Calculated properties

Within DFT (LDA), Ag3BiS4 (#121) (remark: doubtful: it includes the strain energy of another functional's geometry) is found to have a ΔH_f of -0.1 eV per atom.

Within DFT-r2SCAN, AsRh2SbTi2 (#115) (remark: doubtful) is found to have a static dielectric constant κ of 26.

Sc4AsS4 (I4/m) was studied in DFT-PBEsol, where its room-temperature resistivity equals 31 μΩ-cm.

KCdSbBrCl5 (P1) was studied in DFT-PBEsol, where its static dielectric constant κ equals 11.

LaMg2Si2 (#139) was studied in DFT-HSE06, where its DOS within ~0.2 eV of E_F equals 0.361 states/eV per atom.

Al2CuPt3 (#123) was studied in HSEsol+SOC, where its calculated band-gap energy equals 0.0 eV.

Li2SiZn (#216) was studied in HLE16, where its CBM effective mass equals 0.40 m0.

Within PET-OMAD-S (machine-learned potential), Sc2In3YN6 (C2/m) is found to have a bulk elastic modulus of 178 GPa.

Within PBEsol+SOC, F6MoSr (#149) is found to have a net magnetic moment μ of 0.2 μ_B/atom.

Within DFT-r2SCAN, CsVTe3 (C2221) is found to have a softest optical mode frequency at q = 0 (negative if unstable) of 31.92 cm-1.

MgPt6Si (P4/mmm) was studied in DFT-PBEsol, where its softest optical mode frequency at q = 0 (negative if unstable) equals 63.24 cm-1.

As3Ga3InSb (#6) was studied in DFT-r2SCAN, where its softest optical mode frequency at q = 0 (negative if unstable) equals 45.97 cm-1.

Within SCAN, PS3Sb2Sc6 (#12) is found to have a DOS within ~0.4 eV of E_F of 0.409 states/eV per atom.

Within DFT-PBEsol, As3Li2Ni4P (#38) is found to have an average nearest-neighbor distance around As (CN = 5) of 2.333 angstrom.

Within DFT-PBEsol, AuBiCsRb (#40) is found to have a V/N of 40 A^3/atom.

Within PET-OMat-S (machine-learned potential), LiMgHgSb (F-43m) is found to have a ΔH_f of -0.4 eV per atom.

Ru (R-3m) was studied in GFN1-xTB (tight binding) (remark: without LO-TO splitting), where its highest-frequency Γ mode without LO–TO splitting equals 208 cm-1.

Within DFT-r2SCAN, MgZn4O5 (I-4) (remark: without LO-TO splitting) is found to have a highest-frequency Γ mode without LO–TO splitting of 553 cm-1.

Within DFT-PBEsol, P4Sc3Y (#221) is found to have a v_t (polycrystal) of 4.145 km/s and a Debye characteristic temperature from elastic data of 511.2 K.

Au2Cd (Immm) was studied in optB88-vdW, where its calculated band-gap energy equals 0.0 eV.

Within WC, CoPt8 (I4/mmm) is found to have a DOS within ~0.2 eV of E_F of 1.417 states/eV per atom, a spin polarization P close to the Fermi level of -32.54 % and a largest on-site spin moment of 2.114 μ_B.

arsenopyrite-type AsFeTe (under uniaxial strain of -1% in the [010] direction) was studied in N12, where its V/N equals 17 A^3/atom.

Ag2SiS2Te (Imm2) was studied in PET-OMat-S (machine-learned potential), where its V/N equals 25 A^3/atom.

GeSi4 (#12) was studied in DFT-r2SCAN, where its lattice parameter along the a axis equals 12.86 angstrom, its cell parameter along the b axis equals 3.879 angstrom, its lattice parameter c equals 9.496 angstrom, its volumetric mass density equals 2.981 g/cm^3, its nearest-neighbor distance averaged over all atoms equals 2.362 angstrom and its β (conventional cell) equals 119.5 deg.

Hf2SSe3 (#164) was studied in rVV10, where its elastic stiffness coefficient c13 equals 10.86 GPa, its elastic stiffness coefficient c33 equals 42.18 GPa, its elastic stiffness coefficient c44 equals 10.58 GPa and its Poisson's ratio (Voigt–Reuss–Hill average) equals 0.234.

GeSe2 (#166) was studied in rVV10, where its DOS within ~0.2 eV of E_F equals 0.571 states/eV per atom and its Fermi-surface average of v_F equals 4.167 10⁵ m/s.

Within HSE03+SOC, In4NSb3 (#25) is found to have a DOS within ~0.2 eV of E_F of 0.074 states/eV per atom.

CdMg2SeTe3Zn (#38) was studied in DFT-r2SCAN, where its CBM effective mass equals 0.18 m0.

B2Rh (#59) was studied in WC, where its DOS within ~0.2 eV of E_F equals 0.471 states/eV per atom.

Na5HBr3F (Cm) was studied in DFT-r2SCAN, where its softest optical mode frequency at q = 0 (negative if unstable) equals 42.21 cm-1, its average ε_∞ equals 2.600 and its n_∞ (orientational average) equals 1.613.

Within rVV10, HfS3SeZr (#6) is found to have a softest optical mode frequency at q = 0 (negative if unstable) of 58.99 cm-1.

Within rVV10, AsBrCa3Cl2 (#123) is found to have a CBM effective mass of 0.40 m0.